{"formula": "Ta-W compound TaW8", "sg": "I4/mmm, #139", "xc": "r2SCAN", "volume-specific absorption cross-section σ_abs/V of a small sphere in H₂O (400–700 nm) [μm²/μm³]": 11, "volume-specific absorption cross-section σ_abs/V of a small sphere in H₂O (700–1350 nm) [μm²/μm³]": 4.7}
{"formula": "Tl2YPuS4 (thallium yttrium plutonium sulfide)", "sg": "P2/m, #10", "xc": "r2SCAN+rVV10", "mean energy of the filled plutonium 5f states measured from the valence band edge [eV]": -0.59, "per-atom electron population of the occupied S(3p) states": 4.6, "mean energy of the filled sulfur 3p states measured from the valence band edge [eV]": -2.88}
{"formula": "PS4V", "sg": "C2/m, #12", "xc": "r2SCAN+rVV10", "in-plane effective electron mass m*e,∥ [m_0]": 5.2, "n-type DOS effective mass [m_0]": 6.9, "effective conduction band density of states (300 K) [cm⁻³]": 4.6e+20, "splitting between the lowest CB and the next like-spin CB [eV]": 0.00, "hole effective mass mp* [m_0]": 3.1, "in-plane hole effective mass m*h,∥ [m_0]": 2.1}
{"formula": "Ba2ZrSnO6 (barium zirconium tin oxide)", "sg": "Fm-3m, #225", "xc": "r2SCAN", "bulk-to-shear modulus ratio": 1.63, "longitudinal speed of sound [km/s]": 6.65, "vt [km/s]": 3.86, "vm [km/s]": 4.28, "Debye temperature (ΘD) [K]": 524, "minimum lattice contribution to the thermal conductivity [W m⁻¹ K⁻¹]": 1.3}
{"formula": "CsTlSnCl6 (cesium thallium tin chloride)", "sg": "P312, #149", "xc": "r2SCAN+rVV10", "computed direct band gap [eV]": 3.15, "computed band gap including spin-orbit coupling [eV]": 3.01}
{"formula": "Nb3B2 (niobium boride)", "sg": "P4/mbm, #127", "xc": "r2SCAN", "volume-specific absorption cross-section σ_abs/V of a small sphere in H₂O (400–700 nm) [μm²/μm³]": 11, "volume-specific absorption cross-section σ_abs/V of a small sphere in H₂O (700–1350 nm) [μm²/μm³]": 4.3}
{"formula": "La2Pt3ZnGe4", "sg": "P-4m2", "xc": "r2SCAN", "per-atom electron population of the occupied La(5d) states": 2.2, "EF-referenced center of mass of the occupied La 5d partial DOS [eV]": -2.74, "per-atom electron population of the occupied La(4f) states": 0.2, "EF-referenced center of mass of the occupied La 4f partial DOS [eV]": -1.92, "per-atom electron population of the occupied Pt(5d) states": 8.9, "EF-referenced center of mass of the occupied Pt 5d partial DOS [eV]": -3.89}
{"formula": "Ti3VGa2", "sg": "P-3m1", "xc": "r2SCAN", "rigidity modulus [GPa]": 77.4, "modulus of elasticity in tension [GPa]": 193, "lateral contraction ratio ν": 0.24, "density ρ [g/cm3]": 5.95, "bulk modulus [GPa]": 125, "universal elastic anisotropy index": 0.29}
{"formula": "CuO6RuTe", "sg": "C2/c, #15", "xc": "r2SCAN+U", "largest sphere-integrated spin magnetic moment [μB]": 1.03, "energy by which the best altermagnetic configuration is favored over the best non-altermagnetic one [meV per magnetic atom]": -0.5}
{"formula": "V2Si2O7", "sg": "P-1", "xc": "r2SCAN+U", "stiffness coefficient c24 [GPa]": 31.5, "stiffness coefficient c25 [GPa]": -1.8, "stiffness coefficient c26 [GPa]": 26.7, "stiffness coefficient c34 [GPa]": 10.3, "stiffness coefficient c35 [GPa]": 27.7, "stiffness coefficient c36 [GPa]": -0.5}
{"formula": "Cs2SrPuO4 (cesium strontium plutonium oxide)", "sg": "P2/m, #10", "xc": "r2SCAN+U", "zz component of the Sr electric-field-gradient tensor in its principal axis system [×10²¹ V/m²]": 11.3, "(Vxx − Vyy)/Vzz at the Sr site": 0.51, "unsigned quadrupole coupling constant (QCC) of Sr [MHz]": 83.0, "highest-frequency Sr NQR line [MHz]": 13.5}
{"formula": "MnRh4AuGa2", "sg": "P4/mmm", "xc": "r2SCAN", "mean net atomic charge of Mn from Bader analysis [e]": 0.89, "mean net atomic charge of Rh from Bader analysis [e]": -0.44, "mean net atomic charge of Au from Bader analysis [e]": -0.33, "mean net atomic charge of Ga from Bader analysis [e]": 0.60}
{"formula": "AuBi2Te", "sg": "R-3m", "xc": "r2SCAN+rVV10", "shortest Au–Bi bond length [Å]": 2.90, "shortest Bi–Te bond length [Å]": 3.24}
{"formula": "Ag-In-Sn compound Ag3In2Sn2", "sg": "C2/m, #12", "xc": "r2SCAN", "stiffness coefficient c46 [GPa]": -8.6}
{"formula": "Sc2V4Si5 (scandium vanadium silicide)", "sg": "Ibam, #72", "xc": "r2SCAN", "mean net atomic charge of Sc from Bader analysis [e]": 1.47, "mean net atomic charge of V from Bader analysis [e]": 0.78, "mean net atomic charge of Si from Bader analysis [e]": -1.21}
{"formula": "Sc3IrZn", "sg": "Cmcm", "xc": "r2SCAN", "L* (CIELAB colour)": 72, "CIE a*": 7, "b* coordinate in CIELAB colour space": 10, "CIELAB chroma C*": 13}